At the BEEF-vdW level, CsMgSbBr₆ (P312) (at p = 6 GPa) shows an average volume per atom of 31.5 Å3/atom.